Calculated properties

| compound | symmetry | method | remark | formation energy per atom [eV atom⁻¹] |
|---|---|---|---|---|
| NbNiCo2 | P4/mmm, #123 | r2SCAN meta-GGA | doubtful: it includes the strain energy of another functional's geometry | -0.1 |